Simulation summary

According to GGA-PBE, C1 Hf3 N2 (P-3m1) has a lattice parameter a of 3.238 Å and a lattice parameter c of 7.913 Å. At the PW91 level, P(N) (next to 3 Mo and 3 W) in ordered W0.25Mo0.75N (P-6m2) (1-in-16 replacement) shows an electronic DOS in a window of about ±0.4 eV centered on the Fermi energy of 0.420 states/eV per atom. At the SevenNet-0 (machine-learned potential) level, ordered GaP0.5As0.5 (P3m1) shows a mean atomic volume of 22.2 Å³/atom. At the DFT-LDA level, S substituting for N (site 4 of 6) in In4GaAlN6 (P3m1) (1 in 18) (remark: doubtful: it includes the strain energy of another functional's geometry) shows an energy of substitution of 0.89 eV. According to r2SCAN meta-GGA, rock-salt NbC (Fm-3m) has an electronic DOS in a window of about ±0.2 eV centered on the Fermi energy of 0.355 states/eV per atom and a mean Fermi velocity ⟨v_F⟩ of 8.361 10⁵ m/s. According to GGA-PBE, ordered Zn0.6Cd0.4S0.6Se0.4 (Cm) has an average nearest-neighbor distance around Cd (CN = 4) of 2.583 Å and an average nearest-neighbor distance around Zn (CN = 4) of 2.430 Å. At the rSCAN level, Al3 Ni1 Sc2 (P-3m1) (remark: doubtful: it includes the strain energy of another functional's geometry) shows a ΔE_f of -0.40 eV atom⁻¹. At the optB88-vdW level, neutral V(Ta) in a sheet of S2 Ta1 (36-atom supercell) shows an electron work function of 5.40 eV.